CaZr2Co2 intermetallic (I4/mmm) by r2SCAN -> ρ 5.715 g/cm^3, mean nearest-neighbour (NN) spacing 2.615 angstrom, lattice constant a 4.402 angstrom, lattice parameter c 10.21 angstrom, average distance from the Co site to its 5 nearest neighbors 2.548 angstrom
Ca2BeSbBi (Cmc2_1) by PET-OMAD-S+D3(BJ) (machine-learned potential) (remark: without LO-TO splitting) -> maximum zone-center phonon frequency (no LO-TO splitting) 391 cm-1